First-principles data

We ran rev-vdW-DF2//r²SCAN+rVV10 on the reaction 1/2 Cl2(g) → Cl(surface) on initially bare 4H-SiC(11-20), after adsorbing 18.6 Cl per nm² (1.07 nm² cell) (remark: r2SCAN+rVV10 missed its lab check on metals; a rebuilt layer, which a real surface needn't reach) and found that its mean energy change of the reaction on going from zero to this coverage is -1.45 eV and its mean reaction energy between 14.9 nm⁻² and this coverage is -0.18 eV.
We ran r2SCAN on an added In atom in a-Ta₄₀W₃₅Si₂₅ (relaxation started from the biggest holes in the network, averaged over sites) (remark: this method missed its lab check; a learned potential made the glass; some hops end in hardly any well; an estimate, as the glass settled further at some sites; single hops understate the barrier to diffusion) and found that its solution energy at the easiest hop's saddle against bulk In is 3.72 eV.
When the reaction Zr-O + HBr → Zr-Br + H-O of one molecule with one Zr-O bond in ZrO₂ with an amorphous structure (for one representative 2.05 Å Zr–O bond, attacked Zr coordinated by 7 O, leaving O by 3 Zr, at 98° and 140° to the breaking bond) is calculated with PBE0-D3(BJ) on r²SCAN+rVV10 geometries (remark: the same calculation in r2SCAN+rVV10 missed its lab check on reaction energies; a learned potential made the glass; other bonds change too; the search is unsure in glasses with a metal; the molecule falls apart with no barrier; the attacked bond doesn't fully break; includes a lasting rearrangement of the glass), the ΔE_rxn (vs. free molecule + empty glass, negative = favourable) is 1.62 eV.
When the reaction Si-O + H2S → Si-SH + H-O of one molecule with one Si-O bond in HfSiO₄ with an amorphous structure (one low-TS site: 1.63 Å Si–O bond, target Si with 4 O nearest neighbours, departing O with 1 Si and 1 Hf nearest neighbours at an angle of 121° to the bond, at the saddle point) is calculated with r²SCAN+rVV10 (remark: a learned potential made the glass; other bonds change too; the highest of 2 saddles), the Si···O separation of the attacked centre and the leaving atom is 2.53 Å, the Si(attacked)–S(molecule) distance is 2.23 Å, the separation between the incoming molecule's S and the transferred H is 2.93 Å and the distance between the leaving O and the transferred H is 0.98 Å.
We ran r²SCAN+rVV10 on the reaction Sn* + 4 F* + 2 H(Me2amd)(g) → Sn vacancy + SnF2(Me2amd)2(g) + 2 HF(g) (Me2amd = N,N'-dimethylacetamidinate) at a top Sn atom (originally bonded to 5 O and 1 F) on SnO₂(110) (rutile, fluorinated, F coverage 9.3 nm⁻²) (1.29 nm² supercell) (remark: this method missed its lab check on which materials etch; sensitive to the slab's thickness) and found that its ΔE_rxn per atom removed (overall reaction) is 5.20 eV.
When a supported Nb_5 cluster on 1L HfS₂ (1T polytype) (most stable configuration found, no reaction with the surface) is calculated with rev-vdW-DF2 (remark: the same calculation in r2SCAN+rVV10 missed its lab check; rests on an intact structure that is metastable against reacting with the surface), the detachment energy of one atom to an isolated adatom is 0.42 eV.
When As_O in bixbyite Dy₂O₃ is calculated with r²SCAN with HSE06 band edges (remark: a charge may not be stable; an unsure finite-size correction; the carriers may be the host's own; the host's gap may be too narrow; this method missed its lab check; 4f levels left out), the (7+/5+) level relative to the valence band maximum is 0.10 eV and the (7+/5+) level's depth below the conduction band minimum is 5.35 eV.
We ran ωB97M(2) with measured sublimation enthalpies on the reaction Rh(Me-amd)(CO)2(g) + 2 H2O(g) → Rh(s) + CH3NC(CH3)NCH2(g) + 2 CO2(g) + 5/2 H2(g) (Me-amd: N,N'-dimethylacetamidinate) (remark: the same calculation in ωB97M-V missed its lab check) and found that its change in enthalpy on reaction, ΔH, at 298 K is 0.92 eV.
We ran DD-r²SCAN on interstitial B in alpha-quartz SiO2 (P3221) (net spin 0 μB at charge +3 and 1 μB at charge +2) (remark: one charge is never the lowest (negative U); an unsure charge correction; one vibration describes it poorly; such values missed their lab check) and found that its Huang–Rhys factor in charge state +3, starting from the geometry of charge state +2 is 56, its effective phonon energy ħΩ in charge state +3, along the +3/+2 configuration coordinate is 66 meV, its effective phonon energy ħΩ in charge state +2, along the +3/+2 configuration coordinate is 48 meV and its full width at half maximum of the emission band at 0 K for hole capture at charge +2 is 0.70 eV.
We ran r2SCAN on Pd_In in cubic InP (F4̄3m, cubic) (M_tot = 2 μ_B at q = -1, M_tot = 1 μ_B at q = -2) (remark: the spin is unsure; one charge would lose its carrier to a band; from an extrapolated curve; such barriers missed their lab check, and real ones can be far lower) and found that its classical hole capture barrier at charge -2 from the configuration coordinate diagram is 1.25 eV.
We ran LDA on polar orthorhombic (Pca21) HfO₂ with Sr on 3.12% of the cation sites and Ta on 6.25% of the cation sites (unstressed, one Hf₂₉Ta₂SrO₆₄ SQS, uniform polarization inversion, SA-type oxygen displacement across the cation planes, Pbcm structure on the path) (remark: the same calculation in r2SCAN+rVV10 missed its lab check; real films switch at far lower fields) and found that its intrinsic switching field from the maximum slope of the energy path, forward is 19.6 MV/cm and its backward intrinsic coercive field (maximum-slope estimate from the switching path) is 20.2 MV/cm.
We ran PBEsol on rescaled r²SCAN geometries on interstitial boron paired with off-centre substitutional fluorine on the molybdenum site in cubic Mo (Im3̄m, cubic) (108-atom host supercell) (remark: not checked against measurements; may include binding to the vacancy beside F; the interaction reaches far, so further shells and periodic images may matter) and found that its Eb of the most stable configuration found (Eb > 0 for attraction) is 2.013 eV.
When a single S adatom on bare TaC(100) is calculated with RPBE (remark: the same calculation in r2SCAN+rVV10 missed its lab check on barriers), the adatom migration barrier for hopping in the most favourable direction is 0.522 eV.
We ran r2SCAN on cubic RuSi (Pm3̄m, cubic) (relaxed (110)[001] shear, constant hydrostatic P = 4 GPa, stress and strain measured from the pressurized state) (remark: past the first instability in r2SCAN) and found that its lowest vibrational frequency of a small supercell strained 14% in shear (rigid translations removed, imaginary shown as negative) is -2.08 THz and its lowest vibrational frequency of a small supercell strained 24.5% in shear (rigid translations removed, imaginary shown as negative) is -4.61 THz.
We ran DD-PBE0 on HSE06 geometries on La_Hf–Liᵢ in monoclinic HfO₂ (P2₁/c, monoclinic) (charge +2, spin 1, about C1 symmetry, nucleus: Hf with 7 O at 2.01 to 2.38 Å and 1 Li at 2.78 Å, 3.96 Å from the atom with the most spin) and found that its net spin within the atom's Voronoi cell is -0.013 electrons.
When Ni(iPr-dad)2 adsorbed on Ni/Si-terminated NiSi(111) precovered with 0.6 iPr-dad per nm² (1.54 nm² cell, iPr-dad: 1,4-diisopropyl-1,4-diazabutadiene) is calculated with RPBE//rev-vdW-DF2 (remark: the same calculation in rev-vdW-DF2 missed its lab check on clean surfaces; the layer rearranges into a higher form than its reference, and a lower one may exist), the adsorption energy E_ads (negative = bound) is 2.07 eV and the ΔE_ads relative to the clean surface (positive = weaker adsorption) is 1.18 eV.